DFT results

NaLi4NBr2 (R-3m) by r²SCAN+D3(BJ)-ATM → volume per atom 16 Å³ per atom
MoWO6 (P4mm) by PET-OMat-S (machine-learned potential) → volume per atom 14 Å³ per atom
monoclinic Li1 Na4 O4 Ru1 (C2, monoclinic) by HSE06 → volume per atom 14 Å³ per atom
orthorhombic Co2 La1 Pt3 (Cmmm, orthorhombic) by HSE06 → volume per atom 18 Å³ per atom